Simulation summary

Task: estimate the r2SCAN+rVV10//rev-vdW-DF2 result for the reaction Si2H6* → 2 SiH3* on Si-terminated NbSi2(10-12) precovered with 3.9 N(CH3)2 per nm² (1.53 nm² cell) (remark: the same calculation in rev-vdW-DF2 missed its lab check on clean surfaces' barriers; the layer rearranges into a higher form than its reference, and a lower one may exist; an earlier saddle may be higher; the clean surface's value is doubtful; the top lies below the separated reactants or products).
Answer: ΔΔE_TS (covered − clean, each vs. gas phase) 0.36 eV

Task: estimate the r2SCAN+rVV10//rev-vdW-DF2 result for bond scission in Al(CH3)3* to give Al(CH3)2* and CH3* on Mo(321) with a pre-existing (CH3)3CN adlayer of density 3.0 nm⁻² (slab cell with a surface area of 1.67 nm²) (remark: the same calculation in rev-vdW-DF2 missed its lab check on clean surfaces' barriers; the layer has a lower arrangement that the search missed; the layer rearranges into a higher form than its reference, and a lower one may exist; the search may have missed a lower arrangement of the layer; the clean surface's cell may differ in width; the clean surface's value is doubtful).
Answer: ΔΔE_TS (covered − clean, each vs. gas phase) 1.57 eV

Q: What does optB88-vdW//rev-vdW-DF2 give for the CH3CH2OH* → CH2CH2OH* + H* step on iridium(111) carrying 2.5 preadsorbed N,N'-dimethylacetamidinate (Me-amd) ligands per nm² (1.61 nm² cell, Me-amd: N,N'-dimethylacetamidinate) (remark: the same calculation in rev-vdW-DF2 missed its lab check on clean surfaces' barriers; it binds differently on the clean surface; the clean surface's cell may differ in width)?
A: The ΔΔE_TS (covered − clean, each vs. gas phase) is 0.31 eV.

Task: estimate the r2SCAN+rVV10//rev-vdW-DF2 result for the reaction Ru(C2H5)Cp(CO)2* → Ru(C2H5)Cp(CO)* + CO* on Ru(10-15) precovered with 4.1 C2H5 per nm² (slab cell with a surface area of 1.69 nm²) (remark: the same calculation in rev-vdW-DF2 missed its lab check on clean surfaces' barriers; it binds differently on the clean surface).
Answer: ΔΔE_TS (covered − clean, each vs. gas phase) 1.45 eV

Task: estimate the r2SCAN+rVV10//rev-vdW-DF2 result for CH3CH2I(ads) → CH3CHI(ads) + H(ads) on acetylacetonate-covered Rh(111) (1.9 ligands/nm²) (1.57 nm² cell, acac: acetylacetonate) (remark: the same calculation in rev-vdW-DF2 missed its lab check on clean surfaces' barriers; the slab's lower magnetic state isn't used; the clean surface's cell may differ in width; the clean surface's value is doubtful).
Answer: ΔΔE_TS (covered − clean, each vs. gas phase) 0.69 eV

Task: estimate the rev-vdW-DF2 result for the reaction Ta(CH3)3Cl2* → Ta(CH3)3Cl* + Cl* on Si-terminated TaSi2(10-12) precovered with 3.9 N(CH3)2 per nm² (1.53 nm² cell) (remark: this method missed its lab check on clean surfaces' barriers; it binds differently on the clean surface).
Answer: ΔΔE_TS (covered − clean, each vs. gas phase) 1.89 eV

Q: What does optB88-vdW//rev-vdW-DF2 give for the surface reaction SiHCl3* ⟶ SiCl3* + H* over Si-terminated MnP-type RhSi (011) (b < a < c) bearing 12.6 Si per nm² of precoverage (slab cell with a surface area of 1.58 nm²) (remark: the same calculation in rev-vdW-DF2 missed its lab check on clean surfaces' barriers; the search may have missed a lower arrangement of the layer; it binds differently on the clean surface)?
A: The ΔΔE_TS (covered − clean, each vs. gas phase) is 0.35 eV.

Q: What does RPBE//rev-vdW-DF2 give for the surface reaction SiH3N(CH3)2* → SiH2N(CH3)2* + H* on the silicon-terminated (111) face of C54-phase TiSi2 at an initial N(CH3)2 coverage of 3.7 per nm² (slab cell with a surface area of 1.36 nm²) (remark: the layer rearranges into a higher form than its reference, and a lower one may exist; it binds differently on the clean surface)?
A: The ΔΔE_TS (covered − clean, each vs. gas phase) is 1.58 eV.